With PBEsol, we obtain for Al2InP3 (Imm2, No. 44) (remark: without LO-TO splitting) a highest-frequency Γ mode without LO–TO splitting of 438 cm^-1.